Simulation summary

compound  space group  functional  total magnetic moment per atom [Bohr magnetons per atom]
Ni5Si  Cmmm  GGA-PBEsol  0.10